Computed values

Task: estimate the DFT (PBEsol) result for MgCd4Se2Te3 (#44).
Answer: volume 31 Å3/atom

Q: What does r2SCAN+rVV10 give for Bi3In4SbS4 (#1)?
A: The volume is 30 Å3/atom.